Calculated properties

HSE06+D3 predicts that orthorhombic NaLiTe (space group No. 62) has an E_f of -1.2 eV atom⁻¹.